Q: What does HSE06 hybrid DFT give for C on O's site next to Ti on Zr's site in monoclinic ZrO2 (P21/c) (charge -1, spin 1/2, on the O site with 4 Zr at a mean 2.21 Å, about C1 symmetry, nucleus: Zr with 6 O at 2.04 to 2.30 Å and 1 C at 2.35 Å, 2.35 Å from the atom with the most spin) (remark: hardly checked against measurements for such a metal; this charge is never the stable one; the isotropic part is numerically unsure by about 3 MHz; the isotropic part lacks core polarization)?
A: The ⁹¹Zr hyperfine interaction tensor eigenvalue closest to zero is -57.0 MHz, the intermediate-magnitude principal value of the ⁹¹Zr hyperfine tensor is -59.5 MHz and the largest-magnitude principal value of the ⁹¹Zr hyperfine tensor is -104 MHz.